Calculated properties

Sc7GaN8 (C2/m, No. 12), neutral Sc vacancy (V_Sc) (site 4 of 4), 32-atom host supercell by r2SCAN (remark: doubtful) → total magnetization of the cell 1.091 μB
Sr2In3Bi2 (C2/m), (110) surface, 9.5 Å film by rVV10 (remark: doubtful: it includes the strain energy of another functional's geometry) → surface energy γ 0.5 J/m2
HfZrSSe3 (Cm) by LDA → hole effective mass (harmonic mean over directions) 0.255 mₑ
Sr2ZrAlO6 (Fm-3m, No. 225), Sn-for-Zr substitution (Sn_Zr), 1 out of 4 by HSE12s → DOS within ~0.4 eV of EF 0.389 states/eV per atom
CaIr2B2 (Fddd, No. 70), (010)-oriented surface, 6.9-Å-thick slab by LDA → DOS within ~0.2 eV of EF 0.410 states/eV per atom
V2Ru3 (I4/mmm, No. 139), Mn-for-vanadium substitution (Mn_V), 1 out of 10 by r2SCAN → DOS within ~0.4 eV of EF 0.742 states/eV per atom, degree of spin polarisation around EF 7.24 %, total magnetization of the cell 4.58 μB, max. atomic spin moment ms 3.658 μB
MgZr, (001)-oriented film, ~10 Å slab cut parallel to {100} of the cubic parent structure, with Zn occupying the outermost Mg sites by PBEsol → mean NN distance 2.849 angstrom, z_max − z_min of the atomic positions 6.067 angstrom, shortest interatomic distance between a substituted site and the remainder of the film 2.849 angstrom
TaSeTe (P3m1), sheet, 4 layers by r2SCAN+SOC → DOS within ~0.2 eV of EF 0.630 states/eV per atom
Hf2TiNi (P4/mmm, No. 123) by PET-OMat-S (machine-learned potential) → formation energy per atom -0.2 eV/atom
InBi3SSeTe4 (Cm, No. 8) by rVV10 → electron effective mass m* 0.23 mₑ
CdSn7O8 (Pmm2), neutral H interstitial, 32-atom cell, from the pure elements by vdW-DF-C09 (remark: doubtful: it includes the strain energy of another functional's geometry) → ΔEf -0.1 eV
Ba3AlO5 (I4/mcm, No. 140) by vdW-DF2 → DOS within ~0.4 eV of EF 0.921 states/eV per atom